{"formula": "wurtzite gallium nitride", "case": "boron–manganese complex (B_Ga–Mn_Ga), charge +1, C1 symmetry, local vibrational mode: the 10th highest of 10, in a phonon gap", "xc": "DFT-r2SCAN", "remark": "its lab check passed, but had no case like this", "Δω_harm (¹¹B→¹⁰B at defect B) [cm⁻¹]": 3.1, "ν_harm(¹⁵N) − ν_harm(¹⁴N) for substitution of one N at a distance of 1.67 Å from the defect B [cm⁻¹]": -6.6}
{"formula": "C-type yttrium oxide", "case": "nitrogen–silicon complex (N_O–Si_Y), charge 0, C1 symmetry, local vibrational mode: the 2nd highest of 4, mainly a stretch of O-Si", "xc": "DFT-r2SCAN", "remark": "its lab check passed, but had no case like this", "change in harmonic vibrational frequency on ¹⁵N labelling of the ¹⁴N atom of the defect [cm⁻¹]": -0.6, "²⁸Si→³⁰Si isotope shift of the harmonic frequency for the defect's Si atom [cm⁻¹]": -4.0, "harmonic wavenumber shift Δν for ¹⁸O-for-¹⁶O substitution at one oxygen atom 1.72 Å from the defect's silicon [cm⁻¹]": -23.4}
{"formula": "α-germanium", "case": "boron–fluorine complex (B_Ge–Fᵢ), at the measured lattice, charge 0, Cs symmetry, local vibrational mode: the 3rd highest of 4", "xc": "DFT-r2SCAN", "Δω_harm (¹¹B→¹⁰B at defect B) [cm⁻¹]": 25.8}
{"formula": "4H-SiC", "sg": "P63mc", "case": "B on Si's site next to Mg on Si's site, 4H polytype, charge 0, C1 symmetry, local vibrational mode: the 2nd highest of 3, in a phonon gap", "xc": "DFT-r2SCAN", "remark": "its lab check passed, but had no case like this; the ground state's spin is unsure", "Δω_harm (¹¹B→¹⁰B at defect B) [cm⁻¹]": 5.6}